DFT results

When Ca2Ni3AlSi4 [P-4m2] is calculated with DFT (r2SCAN), the density of states within about 0.4 eV of the Fermi level is 0.406 states/eV per atom. We ran PBEsol+SOC on a Lu atom occupying a Ti lattice site ($\mathrm{Lu_{Ti}}$) (11-fold site) in hexagonal SnTi$_{2}$ [P6$_{3}$/mmc, no. 194] (25% Lu doping) and found that its density of states within about 0.4 eV of the Fermi level is 1.031 states/eV per atom.